DFT results

Compound; Space group; Method; Result
silver boride (Ag2B); P6_3/mmc, hexagonal; PBEsol; phonon-limited resistivity at 300 K 11 μΩ cm
yttrium zirconium nitride (YZr2N3); P-3m1, trigonal; SCAN+rVV10; density of states within about 0.2 eV of the Fermi level 0.257 states/eV per atom